r²SCAN predicts that LiLa2ReO6 in P21/c has a mean Li Bader volume of 3.0 Å³, a mean La Bader volume of 17.7 Å³, a mean Re Bader volume of 10.0 Å³ and a mean O Bader volume of 12.8 Å³.
r²SCAN predicts that NaAlSe2 in C2/c has a mean Na Bader volume of 10.5 Å³, a mean Al Bader volume of 6.1 Å³ and a mean Se Bader volume of 41.7 Å³.
r²SCAN predicts that Zr2CuGa3 in Fmmm has a mean Zr Bader volume of 15.3 Å³, a mean Cu Bader volume of 15.8 Å³ and a mean Ga Bader volume of 18.3 Å³.
r²SCAN predicts that NiPt4Al in Cmmm has a mean Ni Bader volume of 10.1 Å³, a mean Pt Bader volume of 17.6 Å³ and a mean Al Bader volume of 4.5 Å³.
r²SCAN gives La5PtCu2 in I4/mcm a mean La Bader volume of 27.2 Å³, a mean Pt Bader volume of 35.6 Å³ and a mean Cu Bader volume of 24.4 Å³.
r2SCAN+rVV10 predicts that HgCdSe2 in Pmn21 has a mean Hg Bader volume of 27.2 Å³, a mean Cd Bader volume of 22.2 Å³ and a mean Se Bader volume of 32.6 Å³.
r²SCAN gives TaPt2Zn in P4/mmm a mean Ta Bader volume of 13.0 Å³, a mean Pt Bader volume of 18.5 Å³ and a mean Zn Bader volume of 10.6 Å³.
r²SCAN predicts that Hf6NS in R-3 has a mean Hf Bader volume of 20.2 Å³, a mean N Bader volume of 11.7 Å³ and a mean S Bader volume of 19.7 Å³.
r²SCAN gives Hf4InC2S in P-6m2 a mean Hf Bader volume of 13.3 Å³, a mean In Bader volume of 27.9 Å³, a mean C Bader volume of 14.3 Å³ and a mean S Bader volume of 20.3 Å³.
r2SCAN+rVV10 predicts that RbCaLaBr6 in P-31c has a mean Rb Bader volume of 29.8 Å³, a mean Ca Bader volume of 13.7 Å³, a mean La Bader volume of 21.8 Å³ and a mean Br Bader volume of 45.2 Å³.
r²SCAN gives LaCuZn in P-6m2 a mean La Bader volume of 23.3 Å³, a mean Cu Bader volume of 20.7 Å³ and a mean Zn Bader volume of 20.9 Å³.
r2SCAN+rVV10 predicts that Tl2S in P31m has a mean Tl Bader volume of 29.8 Å³ and a mean S Bader volume of 27.3 Å³.
r²SCAN predicts that thortveitite-type Ca2As2O7 has a mean Ca Bader volume of 12.4 Å³, a mean As Bader volume of 7.5 Å³ and a mean O Bader volume of 17.0 Å³.
r2SCAN+rVV10 gives Cs2AgLuBr6 in Fm-3m a mean Cs Bader volume of 39.5 Å³, a mean Ag Bader volume of 19.1 Å³, a mean Lu Bader volume of 13.8 Å³ and a mean Br Bader volume of 37.8 Å³.
r2SCAN+rVV10 gives CuUSn2S5 in Cmc21 a mean Cu Bader volume of 13.5 Å³, a mean U Bader volume of 18.2 Å³, a mean Sn Bader volume of 24.0 Å³ and a mean S Bader volume of 26.2 Å³.
r²SCAN gives YTaGe in I4/mmm a mean Y Bader volume of 17.1 Å³, a mean Ta Bader volume of 18.6 Å³ and a mean Ge Bader volume of 27.6 Å³.
r²SCAN gives Ce5Th3N8 in R-3m a mean Ce Bader volume of 18.8 Å³, a mean Th Bader volume of 19.6 Å³ and a mean N Bader volume of 14.8 Å³.
r²SCAN predicts that K4I2O9 in P63/mmc has a mean K Bader volume of 20.5 Å³, a mean I Bader volume of 9.1 Å³ and a mean O Bader volume of 17.4 Å³.
r²SCAN gives InCrSe2 in R3m a mean In Bader volume of 26.2 Å³, a mean Cr Bader volume of 10.9 Å³ and a mean Se Bader volume of 27.1 Å³.
r²SCAN predicts that SrMg2PtGe in I4mm has a mean Sr Bader volume of 19.7 Å³, a mean Mg Bader volume of 7.2 Å³, a mean Pt Bader volume of 41.1 Å³ and a mean Ge Bader volume of 37.1 Å³.
r2SCAN+U predicts that Na4UMo4O16 in I41/a has a mean Na Bader volume of 8.7 Å³, a mean U Bader volume of 15.8 Å³, a mean Mo Bader volume of 10.3 Å³ and a mean O Bader volume of 16.5 Å³.
r2SCAN+rVV10 predicts that Ag6PaCl12 in R-3 has a mean Ag Bader volume of 19.6 Å³, a mean Pa Bader volume of 17.7 Å³ and a mean Cl Bader volume of 27.3 Å³.
r²SCAN gives ZrCoRuSn in F-43m a mean Zr Bader volume of 13.0 Å³, a mean Co Bader volume of 14.1 Å³, a mean Ru Bader volume of 19.8 Å³ and a mean Sn Bader volume of 18.0 Å³.
r²SCAN gives Ir2O2F3 in C2/c a mean Ir Bader volume of 12.8 Å³, a mean O Bader volume of 9.9 Å³ and a mean F Bader volume of 11.3 Å³.
r2SCAN+U predicts that Fe3V5O16 in P2 has a mean Fe Bader volume of 7.6 Å³, a mean V Bader volume of 6.5 Å³ and a mean O Bader volume of 11.4 Å³.
r²SCAN predicts that CaScAgIn in F-43m has a mean Ca Bader volume of 13.8 Å³, a mean Sc Bader volume of 14.3 Å³, a mean Ag Bader volume of 30.5 Å³ and a mean In Bader volume of 36.0 Å³.
r2SCAN+rVV10 predicts that C12H4Cl4S4 in P21/c has a mean C Bader volume of 9.9 Å³, a mean H Bader volume of 5.6 Å³, a mean S Bader volume of 22.9 Å³ and a mean Cl Bader volume of 28.4 Å³.
r2SCAN+rVV10 gives Pb15TiO17 in Pmm2 a mean Pb Bader volume of 24.7 Å³, a mean Ti Bader volume of 7.7 Å³ and a mean O Bader volume of 13.9 Å³.
r²SCAN predicts that Hf4GaSi in P4/mcc has a mean Hf Bader volume of 18.1 Å³, a mean Ga Bader volume of 20.8 Å³ and a mean Si Bader volume of 21.0 Å³.
r²SCAN predicts that HoZn3P3 in P63/mmc has a mean Ho Bader volume of 15.5 Å³, a mean Zn Bader volume of 14.3 Å³ and a mean P Bader volume of 25.3 Å³.
r²SCAN gives Sr2Ir4ZnGa3 in P-4m2 a mean Sr Bader volume of 17.2 Å³, a mean Ir Bader volume of 24.7 Å³, a mean Zn Bader volume of 13.7 Å³ and a mean Ga Bader volume of 14.0 Å³.
r²SCAN gives Mo3Se3I in R-3 a mean Mo Bader volume of 14.2 Å³, a mean Se Bader volume of 27.8 Å³ and a mean I Bader volume of 37.1 Å³.